Calculated properties

compound & symmetry & system & method & remark & result \\
\hline
Cu atom inserted into amorphous Sc2O3 & - & charge state q = 0, lowest-energy site per supercell, averaged over supercells & r²SCAN & not checked against measurements; a learned potential made the glass; charge or spin leaves the guest in some cells & solution energy (against bulk Cu) 2.47 eV; solution energy (against a free Cu atom) -1.42 eV \\
interstitial Sn in a-SiCN:H with 39 at.% H & - & charge q = +2, EF − E_VBM = Eg/2, mean of the per-cell minimum-energy sites & r2SCAN+rVV10 on r2SCAN geometries & not checked against measurements; the glass is a bond-switching model; the glass settled further in some cells & solution energy (against bulk Sn) 3.29 eV; solution energy (against a free Sn atom) -0.10 eV \\
NiSi & Pnma & ruthenium substituting for silicon & optB86b-vdW on r2SCAN geometries & not checked against measurements & solution energy (against bulk Ru and bulk Si) 2.46 eV \\
Ti2AlC & P6_3/mmc & O bound to the Al vacancy, O coordinated by 3 Ti, vacancy formation energy included, O from H2O releasing H2, removed Al referenced to elemental Al & RPBE on rescaled r2SCAN geometries & not checked against measurements & solution energy (without zero-point energy) 1.26 eV; solution energy (with zero-point energy from r2SCAN) 1.04 eV \\